| Compound | Symmetry | Functional | Result |
|---|---|---|---|
| FeNb2Se4 | C2/m, monoclinic | r2SCAN meta-GGA | nearest-neighbour bond length d(Fe–Se) 2.52 angstrom; nearest-neighbour bond length d(Nb–Se) 2.58 angstrom |
| V4CrMn5 | P4/mmm, tetragonal | r2SCAN meta-GGA | nearest-neighbour bond length d(V–Mn) 2.58 angstrom; nearest-neighbour bond length d(Cr–Mn) 2.63 angstrom |
| VIrSn | F-43m, cubic | r2SCAN meta-GGA | nearest-neighbour bond length d(Ir–Sn) 2.62 angstrom; nearest-neighbour bond length d(V–Ir) 2.62 angstrom |
| rock salt ErSb | Fm-3m, cubic | r2SCAN+rVV10 | nearest-neighbour bond length d(Er–Sb) 3.05 angstrom |
| Sc2Ni2Bi | P4/mbm, tetragonal | r2SCAN meta-GGA | nearest-neighbour Ni–Ni distance 2.49 angstrom; nearest-neighbour bond length d(Sc–Ni) 2.68 angstrom; nearest-neighbour bond length d(Ni–Bi) 2.87 angstrom |
| IrPt4Zn5 | P4/mmm, tetragonal | r2SCAN meta-GGA | nearest-neighbour bond length d(Ir–Zn) 2.62 angstrom; nearest-neighbour bond length d(Pt–Zn) 2.65 angstrom |
| PbIn2ThBr8 | P2/m, monoclinic | r2SCAN+rVV10 | nearest-neighbour bond length d(Th–Br) 2.79 angstrom; nearest-neighbour bond length d(Pb–Br) 2.97 angstrom; nearest-neighbour bond length d(In–Br) 3.04 angstrom |
| PbGdAgS3 | C2/m | r2SCAN meta-GGA | nearest-neighbour bond length d(Ag–S) 2.54 angstrom; nearest-neighbour bond length d(Gd–S) 2.76 angstrom; nearest-neighbour bond length d(Pb–S) 3.00 angstrom |
| orthorhombic Tl2Ba2CuO6 | Cmce, orthorhombic | r2SCAN meta-GGA | nearest-neighbour bond length d(Cu–O) 1.94 angstrom; nearest-neighbour bond length d(Tl–O) 2.00 angstrom; nearest-neighbour bond length d(Ba–O) 2.71 angstrom |
| CaGeS2 | P21/m | r2SCAN+rVV10 | nearest-neighbour bond length d(Ge–S) 2.49 angstrom; nearest-neighbour bond length d(Ca–S) 2.80 angstrom |
| C12H10Cl2CuN2O5 | P-1, triclinic | r2SCAN+rVV10 | nearest-neighbour bond length d(H–Cl) 2.21 angstrom; nearest-neighbour bond length d(Cu–Cl) 2.24 angstrom |
| C8H8O3 | Cc, monoclinic | r2SCAN+rVV10 | nearest-neighbour bond length d(H–O) 0.98 angstrom; nearest-neighbour bond length d(C–H) 1.08 angstrom; nearest-neighbour bond length d(C–O) 1.23 angstrom; nearest-neighbour C–C distance 1.38 angstrom |
| Cs2PaTe3O12 | R-3m | r2SCAN meta-GGA | nearest-neighbour bond length d(Te–O) 1.94 angstrom; nearest-neighbour bond length d(Pa–O) 2.17 angstrom; nearest-neighbour bond length d(Cs–O) 3.25 angstrom |
| C7H6BrCl | Pna2_1, orthorhombic | r2SCAN+rVV10 | nearest-neighbour bond length d(C–H) 1.08 angstrom; nearest-neighbour C–C distance 1.39 angstrom; nearest-neighbour bond length d(C–Cl) 1.84 angstrom; nearest-neighbour bond length d(C–Br) 1.90 angstrom |
| Na2ThNpN4 | P2/m, monoclinic | r2SCAN meta-GGA | nearest-neighbour bond length d(Np–N) 2.08 angstrom; nearest-neighbour bond length d(Th–N) 2.42 angstrom; nearest-neighbour bond length d(Na–N) 2.62 angstrom |
| ordered Mg0.75Zn0.25Pd | I4/mmm, tetragonal | r2SCAN meta-GGA | nearest-neighbour bond length d(Mg–Pd) 2.68 angstrom; nearest-neighbour bond length d(Pd–Zn) 2.68 angstrom |